DFT (LDA) predicts that a film with its surfaces parallel to the (0001) planes of SnAg3 (thickness ≈ 7 Å, In substituted for the outermost Sn) (remark: doubtful) has an electronic DOS in a window of about ±0.2 eV centered on the Fermi energy of 0.501 states/eV per atom.
DFT-PBEsol predicts that the neutral Al vacancy (site 2 of 6) in Al6P2As3Sb (Pmm2, no. 25) (24-atom simulation cell, with respect to the elemental phases) has a ΔEf of 4.36 eV.
DFT-HSE06 predicts that the (010) surface of Cu2SbTe3 (Cc) (22.0 Å film) has a workfunction of 5.32 eV.
MACE-MPA-0 (machine-learned potential) predicts that the neutral As vacancy (site 2 of 2) in Hg2AsCl2 (C2/m, no. 12) (40-atom simulation cell, with respect to the elemental phases) has a ΔEf of 1.33 eV.
DFT-r2SCAN gives GaInZn8Y2 (Immm, no. 71) an electronic DOS in a window of about ±0.4 eV centered on the Fermi energy of 0.321 states/eV per atom and an YZn4Ga–YZn4In mixing energy (Cmmm endmembers as reference) of 3.712 meV atom⁻¹.
DFT (LDA) predicts that the Ni2Ti3Si4(001) surface (C2/m, no. 12) (20.4 Å thick layer) has a workfunction of 4.09 eV.
DFT (LDA) predicts that the NiYP2(100) surface (I-4m2, no. 119) (9.4 Å thick layer) has an electronic DOS in a window of about ±0.2 eV centered on the Fermi energy of 0.483 states/eV per atom.
DFT-r2SCAN predicts that the Sn6CuAu5(11-20) surface (P-31m, no. 162) (11.2 Å thick layer) has a computed Eg of 0.00 eV.